Calculated properties

crystal  symmetry  method  result  expt.
TiO2  Pnma  PBEsol0  theoretical band gap 5.26 eV  TiO2 (phase not stated): band gap = 3.2 eV
sodium carbonate  C2/m  GGA-PBEsol  mean electron effective mass 0.61 m_e  -